crystal, space group, method, shear modulus [GPa], Young's modulus [GPa], experiment
SmTa3O9, Pmc21, DFT-r2SCAN, 79, 198, -
Co₂MnSn, Fm-3m, DFT-r2SCAN, 92, 235, -
Ag₂Hg₂SiSe₂S₃, C2, DFT-r2SCAN, 13, 35, -
CuAl₃O₆, C2, r2SCAN+U, 146, 365, -
Hf₇N₈, R-3m, r2SCAN+rVV10, 132, 338, -
TlGeCl3, P212121, r2SCAN+rVV10, 6, 15, -
GaTi₄Ge₂SbO₁₆, Pmma, r2SCAN+rVV10, 109, 280, -
Zr₃TlC₂S₂, R-3m, DFT-r2SCAN, 32, 88, -
In2AsSe, P-3m1, r2SCAN+rVV10, 18, 47, -
Sm₆Ni₁₆Si₇, Fm-3m, DFT-r2SCAN, 61, 159, -
CrRu3, P63/mmc, DFT-r2SCAN, 147, 368, -
NiPt₂P₆, P-3, DFT-r2SCAN, 126, 306, -
Sc₃Au₃Sb₄, I-43d, DFT-r2SCAN, 35, 93, -
Te₃SO₁₂, P-1, r2SCAN+D4, 57, 130, -
W₃Ir₂Pt₃, Amm2, DFT-r2SCAN, 160, 413, -
HfNi, Pnma, DFT-r2SCAN, 39, 108, -
CsTi₁₀Ge₁₀Sb₁₀, I4/mmm, r2SCAN+rVV10, 61, 150, -
CrTi₂₃O₄₈, P1, r2SCAN+U, 67, 180, -
KBaHf₆N₉, P312, DFT-r2SCAN, 81, 205, -
HfFeSn, F-43m, DFT-r2SCAN, 58, 148, -
Ta₂Co₃Al, P6₃/mmc, DFT-r2SCAN, 93, 241, -
monoclinic tantalum ditelluride, C2/m, r2SCAN+rVV10, 26, 65, -
SiC, Pa-3, DFT-r2SCAN, 202, 460, "SiC (phase not stated): shear modulus = 183 GPa (ceramic, pressureless sintered, density 3163 kg/m3); SiC (α, P63mc): Young's modulus = 490 GPa (single crystal, whisker, tensile modulus along whisker axis)"
WSb₂O₆, P2₁/c, DFT-r2SCAN, 50, 121, -